Formula	Theory	Remark	Enthalpy of the singlet transition state relative to the separated reactants at 298 K [kJ mol⁻¹]
oxidative addition reaction Rh(CH2CHCH2)(CO)2 + PH3 → RhH(CH2CHCH2)(PH2)(CO)2 in the gas phase	PBE0-D3(BJ)//ωB97X-D3(BJ)	the same calculation in ωB97M-V missed its lab check on activation energies; part of the path wasn't followed, so the barrier may be higher	32.8